formula & space group & method & remark & bulk modulus B$_0$ [GPa] \\
\hline
tetragonal Mn$_2$Al$_2$PbGe & P4mm, No. 99 & MACE-MPA-0 (machine-learned potential) & - & 74 \\
monoclinic ordered Ge$_{0.5}$Sn$_{0.5}$O$_2$ & P2$_1$/c, No. 14 & rigid-ion Morse (force field) & - & 244 \\
tetragonal TiTaNbC$_3$ & I4mm, No. 107 & GGA-PBEsol & - & 311 \\
TaWMo2Si8 & Pmmm & MACE-MPA-0 (machine-learned potential) & - & 249 \\
tetragonal ordered Sc$_{0.8}$In$_{0.2}$N & I4/mmm, No. 139 & GGA-PBE & - & 189 \\
cubic MnCo$_3$ & Pm$\bar{3}$m, No. 221 & GGA-PBEsol & - & 188 \\
monoclinic SnSi$_5$ & P2$_1$/m, No. 11 & GGA-PBEsol & - & 82 \\
Sn3Si2Ge3 & Cm & PET-MAD-S 1.6 (machine-learned potential) & - & 54 \\
tetragonal Ag$_2$PdH$_4$ & I4/mmm, No. 139 & SevenNet-0 (machine-learned potential) & doubtful: it relaxed to a cell whose proportions differ from the given one's by over 8% & 76 \\
Y2Sc3AlN6 & C2/m & GGA-PBE & - & 183 \\
monoclinic TiPdPt$_2$Si$_3$Ge & Pm, No. 6 & PET-OMAD-S (machine-learned potential) & - & 156 \\
monoclinic Mg$_2$CdZnTe$_2$O$_2$ & Pm, No. 6 & GGA-PBEsol & - & 61 \\
monoclinic ordered CuSe$_{1.5}$S$_{0.5}$ & Pm, No. 6 & PET-OMAD-S (machine-learned potential) & - & 79 \\
tetragonal MgZn$_2$S$_2$Se & I$\bar{4}$m2, No. 119 & PET-OMat-S (machine-learned potential) & - & 59 \\
orthorhombic Y$_3$Sb$_2$As & Immm, No. 71 & SevenNet-l3i5 (machine-learned potential) & - & 65 \\
rhombohedral BeGePAs & R3m, No. 160 & PET-OMat-S (machine-learned potential) & - & 72 \\
orthorhombic In$_2$Al$_2$As$_2$PSb & Amm2, No. 38 & GGA-PBEsol & - & 61 \\
orthorhombic Ca$_2$Cd$_2$SbAsI$_2$ & Fmm2, No. 42 & GGA-PBE & - & 16 \\
tetragonal ordered CsCl$_{0.2}$Br$_{0.8}$ & I4/m, No. 87 & PET-OMAD-S (machine-learned potential) & - & 13 \\
tetragonal MoGeSi & I4mm, No. 107 & PET-OMat-S (machine-learned potential) & - & 175 \\
hexagonal WSiC$_2$ & P6$_3$mc, No. 186 & SevenNet-l3i5 (machine-learned potential) & - & 291 \\
monoclinic TaW$_5$Nb$_2$C$_6$ & Pm, No. 6 & PET-OMat-S (machine-learned potential) & - & 308 \\
monoclinic Y$_2$Sc$_2$AlInN$_6$ & Cm, No. 8 & PET-OMat-S (machine-learned potential) & - & 150 \\
triclinic Ge$_4$SnSiN$_8$ & P1, No. 1 & GGA-PBE & - & 175 \\
tetragonal ordered Sc$_{0.5}$In$_{0.5}$N & P4/mmm, No. 123 & LAK & - & 185 \\
monoclinic Si$_3$SnGe$_2$ & Cm, No. 8 & GFN1-xTB (tight binding) & - & 75 \\
L12 LaPb$_3$ & Pm$\bar{3}$m, No. 221 & rev-vdW-DF2 & - & 47 \\
hexagonal Y$_4$AsPS$_3$ & P$\bar{6}$m2, No. 187 & LDA & - & 75 \\
cubic ordered Cd$_{0.75}$Hg$_{0.25}$Se & P$\bar{4}$3m, No. 215 & PET-OMat-S (machine-learned potential) & - & 44 \\
In4HfGeSi2O14 & Cm & MACE-MPA-0+D3(BJ) (machine-learned potential) & - & 112 \\
GeBiSbTe4 & R3m & LDA & - & 43 \\
Zn3SSeTe & Cm & PET-MAD-S 1.6+D3(BJ) (machine-learned potential) & - & 62 \\